aluminium (Im-3m) / HSEsol / mean density of states in a window of roughly ±0.2 eV centred on EF 0.357 states/eV per atom / ⟨vF⟩ 18.49 10⁵ m/s